r2SCAN meta-GGA run on Mg diffusion in bulk fcc Al (remark: this method missed its lab check) finished: Mg_Al–V_Al pair migration barrier = 0.72 eV